* orthorhombic Ca3InP3 [Pnma]: r2SCAN meta-GGA magnetic moment 0.00 μB per atom
* cubic Cs2MnF6 [Fm-3m]: r²SCAN+U (remark: the magnetic order is undecided) magnetic moment 0.33 μB per atom
* orthorhombic Ti3MnRh2Si3 [Amm2]: r2SCAN meta-GGA magnetic moment 0.13 μB per atom
* orthorhombic Ag5Cu3S4 [Pmm2]: r²SCANh magnetic moment 0.00 μB per atom
* tetragonal ZnHfF6 [P42/m]: r2SCAN meta-GGA magnetic moment 0.00 μB per atom
* hexagonal CaPt4B [P6/mmm]: r2SCAN meta-GGA magnetic moment 0.00 μB per atom
* monoclinic KCoIO6 [C2/c]: r²SCAN+U (remark: the magnetic order is undecided) magnetic moment 0.11 μB per atom
* orthorhombic Ca5IrGe2 [Fmmm]: r2SCAN meta-GGA magnetic moment 0.00 μB per atom
* trigonal NaIrSn3 [P3121]: DFT (PBE) magnetic moment 0.00 μB per atom
* rhombohedral Ti2NbNi9 [R-3m]: r2SCAN meta-GGA magnetic moment 0.00 μB per atom
* hexagonal Pt2InPb2 [P63/mmc]: r2SCAN meta-GGA magnetic moment 0.00 μB per atom
* hexagonal Li3SF [P63/mmc]: r2SCAN meta-GGA magnetic moment 0.00 μB per atom
* trigonal NdSn4Sb4 [P-3m1]: r²SCAN+rVV10 (remark: 4f moments left out) magnetic moment 0.00 μB per atom
* trigonal TlMoCl6 [P-31m]: r²SCAN+U+rVV10 magnetic moment 0.00 μB per atom
* Ni3IrGe3Sb [Pm]: r2SCAN meta-GGA magnetic moment 0.00 μB per atom
* orthorhombic K5Ba2MnSi2 [Amm2]: r2SCAN meta-GGA magnetic moment 0.02 μB per atom